PET-MAD-S 1.6 (machine-learned potential) run on HfZnN₂ in I-42d, (001) plane strained biaxially by +2.4% finished: atomic volume = 13.5 Å³ per atom
PBEsol run on NiAgIn in F-43m (remark: without LO-TO splitting) finished: top zone-centre optical mode = 205 cm⁻¹